Simulation summary

When a C atom (in C9H17N2Zr; bonded to H, 2 C and Zr; one of 5 alike) of the adsorbed product of the step N-H* + ZrCp(NMe2)3 → N-Zr(C5H5)(NMe2)2* + HNMe2 on (0001) surface of β-Si₃N₄ with NH₂ and NH coverages of 6.0 and 6.0 nm⁻² (adsorption density 0.67 nm⁻²) is calculated with HSE06 ΔSCF on r2SCAN+rVV10 geometries (remark: its lab check passed, but had no case like this; the product may have lower forms), the C 1s binding energy (referenced to the vacuum level of the adsorbate-free surface, calibrated to one measured line) is 289.05 eV.